Simulation summary

r²SCAN+U gives CuMn3Fe8O16 in R3m a plasma frequency of 0.56 eV, a root-mean-square Fermi velocity of 0.98 ×10⁵ m/s, a ρλ of 178 ×10⁻¹⁶ Ω m², a plasma frequency along the direction where it is lowest of 0.07 eV, a plasma frequency along the direction where it is highest of 0.69 eV and a ρλ along the most favorable axis of 120 ×10⁻¹⁶ Ω m².

r2SCAN predicts that CaRh3Ga2 in P6/mmm has a plasma frequency of 5.29 eV, a root-mean-square Fermi velocity of 5.98 ×10⁵ m/s, a ρλ of 12.2 ×10⁻¹⁶ Ω m², a plasma frequency along the direction where it is lowest of 3.41 eV, a plasma frequency along the direction where it is highest of 7.80 eV and a ρλ along the most favorable axis of 6.27 ×10⁻¹⁶ Ω m².